First-principles data

We ran r²SCAN on a Ga atom (bonded to 4 O; 1.92 Å from the defect) at an O vacancy (charge +2; the missing O was bonded to 1 Ga and 2 Zn; nearest metals Ga at 1.9 Å, Zn at 2.6 Å, Zn at 3.0 Å, Ga at 3.0 Å and Zn at 3.6 Å) in a-Ga-Zn-O (cation ratio Ga:Zn = 1:2) (remark: not checked against measurements; a learned potential made the glass; without the cell's charged background, about 0.2 eV higher per unit of positive charge; with the core hole its sign may differ) and found that its initial-state Ga 1s core-level binding energy shift relative to the Ga average in the defect-free film is -0.35 eV and its change in the atom's initial-state Ga 1s binding energy on introducing the defect is -0.28 eV. When a Tiᵢ center in paraguanajuatite (Bi₂Se₃) is calculated with r²SCAN+rVV10 with HSE06 band edges (remark: a lower state may be missing; spin-orbit coupling matters here, and is left out; less sure for a partly filled d or f shell; this method missed its lab check), the (3+/2+) charge transition level above the VBM is 0.71 eV and the (3+/2+) charge transition level below the CBM is 0.09 eV. When a free-standing [110] NW (diameter 1.07 nm) of AuAl₂ (No. 225) (21 atoms per repeat, as Al14Au7, 300 K, current along the wire) is calculated with r²SCAN (remark: not checked against measurements; partly reconstructed from the ideal cut), the ballistic conductance at E − E_F = -0.2 eV is 6.44 G₀, the ballistic conductance at E − E_F = -0.1 eV is 7.11 G₀, the ballistic conductance at E − E_F = +0.1 eV is 6.69 G₀ and the ballistic conductance at E − E_F = +0.2 eV is 7.43 G₀. We ran RPBE on rescaled r²SCAN geometries on a free-standing [0001] NW (diameter 1.25 nm) of Pt₂Al₃ (No. 164) (40 atoms per repeat, as Al24Pt16, 300 K, current along the wire) (remark: not checked against measurements) and found that its ballistic conductance at E − E_F = -0.2 eV is 8.46 G₀, its ballistic conductance at E − E_F = -0.1 eV is 6.81 G₀, its ballistic conductance at E − E_F = +0.1 eV is 7.73 G₀ and its ballistic conductance at E − E_F = +0.2 eV is 7.11 G₀. We ran ωB97M-V//ωB97X-D3(BJ) on the gas-phase dissociative electron attachment e⁻ + Mg(OH)(acac) → Mg(acac)⁻ + OH (acac: acetylacetonato) (remark: not checked against measurements) and found that its E_th (thermochemical, 0 K) is 4.32 eV. We ran r²SCAN on an O atom (bonded to 1 In and 2 Ga; 2.94 Å from the defect) at an O vacancy (charge +2; the missing O was bonded to 4 In; nearest metals In at 2.4 Å, In at 2.4 Å, In at 2.6 Å, In at 2.7 Å and Ga at 3.3 Å) in In-Ga-Zn oxide (amorphous, 3:2:1 metal atomic ratio) (remark: not checked against measurements; a learned potential made the glass; includes a lasting rearrangement of the glass; without the cell's charged background, about 0.2 eV higher per unit of positive charge; with the core hole its sign may differ) and found that its initial-state O 1s core-level binding energy shift relative to the O average in the defect-free film is -0.01 eV and its change in the atom's initial-state O 1s binding energy on introducing the defect is -0.11 eV. When a Ga atom (bonded to 4 O at 1.85 to 1.93 Å) in amorphous In-Ga oxide (In:Ga = 1:5) (defect-free, quenched sample 5) is calculated with HSE06 on r²SCAN geometries (remark: such values missed their lab check; a learned potential made the glass), the C_Q (e²qQ/h) of ⁷¹Ga is 38.5 MHz. When Al-doped Si₃Ge (P-4m2, 0.521% of Si sites substituted, 1.9×10²⁰ cm⁻³) (ordered alloy, periodic array of neutral dopants, site beside 2 Si and 2 Ge, at the undoped r2SCAN lattice, site symmetry mm2, no spin-orbit coupling) is calculated with r²SCAN (remark: not checked against measurements; another form is close in energy, and other methods may prefer it), the Fermi-surface band velocity as a fraction of the undoped band's, corrected for folding by the dopant superlattice is 0.98, the spectral weight retained by the unfolded band at E_F is 82 %, the Al character of the band at the Fermi surface is 1.5 % and the contribution of the replaced host atom to the band at the Fermi surface before doping is 0.3 %.